Computed values

At the hybrid DFT (HSE06) level, Ir substituting for Be in BeTe (F-43m) (1 in 27) shows a total magnetic moment per cell of 3 μ_B and a largest local magnetic moment (spin contribution) of 1.434 μ_B.
According to DFT-PBEsol, hydrogen at the oxygen position (H(O)) (site 1 of 2) in 6H-BaTiO3 (substituted fraction x = 1/18) (remark: doubtful) has a total magnetic moment per cell of 0.260 μ_B and a largest local magnetic moment (spin contribution) of 0.051 μ_B.
At the mBEEF level, rhenium at the tungsten position (Re(W)) in scheelite-type BaWO4 (substituted fraction x = 1/4) shows a total magnetic moment per cell of 1 μ_B and a largest local magnetic moment (spin contribution) of 0.646 μ_B.
According to r²SCAN+D3(BJ), molybdenum at the silicon position (Mo(Si)) in SiS2 (P21/c, #14) (substituted fraction x = 1/12) has a total magnetic moment per cell of 2 μ_B and a largest local magnetic moment (spin contribution) of 1.302 μ_B.